First-principles data

Task: estimate the PBEsol on HSE06 geometries result for Ga on Hf's site next to Ta on Hf's site in HfZrO4 in Pc (polar orthorhombic phase, Hf and Zr in alternate (001) planes, charge +1, spin 1/2, about C1 symmetry, nucleus: Ta with 7 O at 1.92 to 2.27 Å, part of the defect, 4.22 Å from the atom with the most spin) (remark: a lower, rearranged state exists).
Answer: net spin on the atom (in its Voronoi cell) 0.000 electrons

Task: estimate the DD-PBE0 on HSE06 geometries result for a Si-on-N antisite neighboring a Ti dopant on a Si site (SiN–TiSi) in beta-trisilicon tetranitride (charge 0, spin 1/2, on the N site with 3 Si at a mean 1.73 Å, about Cs symmetry, nucleus: Si with 3 N at 1.73 to 1.82 Å and 1 Ti at 2.32 Å, 2.32 Å from the atom with the most spin).
Answer: net spin on the atom (in its Voronoi cell) 0.023 electrons

Q: What does DD-PBE0 on HSE06 geometries give for substitutional Au neighboring the vanadium interstitial in diamond cubic elemental silicon (charge +2, spin 1, about C2v symmetry, nucleus: Si with 4 Si at 2.34 to 2.42 Å and 1 V at 2.47 Å, 2.47 Å from the atom with the most spin, mean of 2 alike)?
A: The net spin on the atom (in its Voronoi cell) is 0.032 electrons.

Task: estimate the PBEsol on HSE06 geometries result for C on Si's site next to vanadium (V, which isn't a vacancy) on Si's site in 4H-SiC in P63mc (4H polytype, charge 0, spin 1/2, on the quasi-cubic site of Si and the quasi-cubic site of Si, about C1 symmetry, nucleus: Si with 4 C at 1.87 to 1.89 Å, 3.15 Å from the atom with the most spin).
Answer: net spin on the atom (in its Voronoi cell) 0.011 electrons

Q: What does PBEsol on HSE06 geometries give for Ca on Ga's site next to Cl on O's site in β-Ga2O3 in C2/m (charge +1, spin 1/2, on the O site with 3 Ga at a mean 1.91 Å and the Ga site with 6 O at a mean 2.00 Å, about C1 symmetry, nucleus: Ca with 5 O at 2.11 to 2.36 Å and 1 Cl at 2.55 Å, part of the defect, 2.36 Å from the atom with the most spin)?
A: The net spin on the atom (in its Voronoi cell) is -0.003 electrons.

Q: What does HSE06 give for Nb on Hf's site next to interstitial O in monoclinic HfO2 in P21/c (charge 0, spin 1/2, about C1 symmetry, nucleus: Hf with 8 O at 2.04 to 2.36 Å, 2.18 Å from the atom with the most spin) (remark: this charge is never the stable one)?
A: The net spin on the atom (in its Voronoi cell) is -0.013 electrons, the net s spin on the atom (in its PAW sphere) is -0.001 electrons, the net p spin on the atom (in its PAW sphere) is -0.001 electrons and the net d spin on the atom (in its PAW sphere) is -0.012 electrons.

Task: estimate the PBEsol on HSE06 geometries result for Ga on As's site next to S on As's site in zinc-blende GaAs in F-43m (charge +1, spin 1, about Cs symmetry, nucleus: Ga with 3 As at 2.44 to 2.47 Å and 1 Ga at 2.52 Å, 2.52 Å from the atom with the most spin) (remark: the ground state is unsure).
Answer: net spin on the atom (in its Voronoi cell) 0.125 electrons

Task: estimate the DD-PBE0 on HSE06 geometries result for a C dopant on an O site neighboring a N dopant on an O site (CO–NO) in m-zirconium oxide (charge 0, spin 1/2, on the O site with 4 Zr at a mean 2.21 Å and the O site with 3 Zr at a mean 2.09 Å, about C1 symmetry, nucleus: Zr with 6 O at 2.07 to 2.31 Å and 1 C at 2.41 Å, 3.69 Å from the atom with the most spin) (remark: this charge is never the stable one).
Answer: net spin on the atom (in its Voronoi cell) 0.067 electrons

Task: estimate the r2SCAN on HSE06 geometries result for a F dopant on an O site neighboring a Sc dopant on a Mg site (FO–ScMg) in magnesium monoxide in Fm-3m (charge 0, spin 1, about Cs symmetry, nucleus: Sc with 5 O at 2.19 to 2.26 Å and 1 F at 2.34 Å, part of the defect and with the most spin) (remark: the ground state is unsure).
Answer: net spin on the atom (in its Voronoi cell) 0.945 electrons

Task: estimate the HSE06 result for In on Sn's site in rutile SnO2 in P42/mnm (charge 0, spin 1/2, about Cs symmetry, nucleus: Sn with 6 O at 2.04 to 2.08 Å, 4.89 Å from the atom with the most spin, mean of 2 alike).
Answer: net spin on the atom (in its Voronoi cell) 0.000 electrons

Q: What does r2SCAN on HSE06 geometries give for a Cu dopant on a Zn site neighboring a Na dopant on a Zn site (CuZn–NaZn) in wurtzite zinc monoxide (charge -1, spin 1/2, about Cs symmetry, nucleus: Cu with 4 O at 1.86 to 2.00 Å, part of the defect and with the most spin)?
A: The net spin on the atom (in its Voronoi cell) is 0.678 electrons.

Task: estimate the DD-PBE0 on HSE06 geometries result for an Au dopant on an In site (AuIn) in zinc-blende indium monophosphide in F-43m (charge +1, spin 3/2, about Td symmetry, nucleus: In with 4 P at 2.55 to 2.59 Å, 4.14 Å from the atom with the most spin, mean of 12 alike) (remark: the ground state is unsure).
Answer: net spin on the atom (in its Voronoi cell) 0.014 electrons

Task: estimate the DD-PBE0 on HSE06 geometries result for a Mn dopant on a Ga site neighboring the Li interstitial (Mn_Ga–Li_i) in wurtzite gallium mononitride (charge +1, spin 2, about C1 symmetry, nucleus: Mn with 4 N at 1.91 to 2.13 Å and 1 Li at 2.35 Å, part of the defect and with the most spin).
Answer: net spin on the atom (in its Voronoi cell) 3.742 electrons

Task: estimate the r2SCAN on HSE06 geometries result for a vanadium dopant on a La site in hexagonal lanthanum(III) oxide in P-3m1 (charge +1, spin 1/2, about Cs symmetry, nucleus: La with 7 O at 2.33 to 2.72 Å, 3.4 Å from the atom with the most spin, mean of 2 alike).
Answer: net spin on the atom (in its Voronoi cell) 0.001 electrons

Task: estimate the DD-PBE0 on HSE06 geometries result for an Al dopant on a Si site neighboring a Si-on-Hf antisite (AlSi–SiHf) in hafnon (hafnium(IV) silicate) (charge 0, spin 1/2, about C1 symmetry, nucleus: Si with 6 O at 1.78 to 1.93 Å and 1 Si at 2.62 Å, part of the defect, 1.78 Å from the atom with the most spin) (remark: a lower, rearranged state exists).
Answer: net spin on the atom (in its Voronoi cell) -0.008 electrons

Q: What does HSE06 give for a S dopant on a N site neighboring a Zr dopant on an Al site (SN–ZrAl) in w-aluminium nitride (charge 0, spin 1, about C3v symmetry, nucleus: Zr with 4 N at 2.12 to 2.46 Å and 1 S at 2.43 Å, part of the defect and with the most spin)?
A: The net spin on the atom (in its Voronoi cell) is 1.044 electrons, the net s spin on the atom (in its PAW sphere) is 0.059 electrons, the net p spin on the atom (in its PAW sphere) is -0.004 electrons, the net d spin on the atom (in its PAW sphere) is 0.688 electrons and the net f spin on the atom (in its PAW sphere) is 0.001 electrons.

Q: What does DD-PBE0 on HSE06 geometries give for an O dopant on a P site neighboring a Zn dopant on a Ga site (OP–ZnGa) in cubic gallium monophosphide (charge -1, spin 1/2, about Cs symmetry, nucleus: P with 4 Ga at 2.36 to 2.37 Å, 6.0 Å from the atom with the most spin, mean of 2 alike) (remark: this charge is never the stable one)?
A: The net spin on the atom (in its Voronoi cell) is 0.018 electrons.

Q: What does PBEsol on HSE06 geometries give for a Cd dopant on a Ti site (CdTi) in tetragonal strontium titanium oxide (charge -1, spin 1/2, about C1 symmetry, nucleus: Cd with 6 O at 2.14 to 2.22 Å, part of the defect, 4.38 Å from the atom with the most spin) (remark: this charge is never the stable one; some of the distortion may be the host's own)?
A: The net spin on the atom (in its Voronoi cell) is 0.044 electrons.

Q: What does PBEsol on HSE06 geometries give for an Ag dopant on a Ge site (AgGe) in rutile germanium oxide in P4_2/mnm (charge 0, spin 1/2, about D2h symmetry, nucleus: Ag with 6 O at 1.96 to 2.05 Å, part of the defect and with the most spin)?
A: The net spin on the atom (in its Voronoi cell) is 0.379 electrons.

Q: What does r2SCAN on HSE06 geometries give for the Ti interstitial (Ti_i) in diamond-cubic germanium (at the measured lattice, charge +1, spin 3/2, about Td symmetry, nucleus: Ge with 4 Ge at 2.45 Å, 8.49 Å from the atom with the most spin, mean of 12 alike)?
A: The net spin on the atom (in its Voronoi cell) is 0.002 electrons.

Task: estimate the r2SCAN on HSE06 geometries result for a Si-vacancy complex (SiC–VC) in carbon in Fd-3m (charge 0, spin 1, about D3d symmetry, nucleus: C with 4 C at 1.52 to 1.55 Å, 1.52 Å from the atom with the most spin, mean of 12 alike).
Answer: net spin on the atom (in its Voronoi cell) 0.010 electrons

Q: What does HSE06 give for a Si dopant on an Y site neighboring an Y vacancy (SiY–VY) in cubic yttrium(III) oxide (charge -1, spin 1/2, on the Y site with 6 O at a mean 2.28 Å and the Y site with 6 O at a mean 2.28 Å, about C1 symmetry, nucleus: Y with 6 O at 2.20 to 2.55 Å, 2.21 Å from the atom with the most spin) (remark: this charge is never the stable one)?
A: The net spin on the atom (in its Voronoi cell) is -0.006 electrons, the net s spin on the atom (in its PAW sphere) is -0.002 electrons, the net p spin on the atom (in its PAW sphere) is -0.004 electrons, the net d spin on the atom (in its PAW sphere) is -0.008 electrons and the net f spin on the atom (in its PAW sphere) is 0.002 electrons.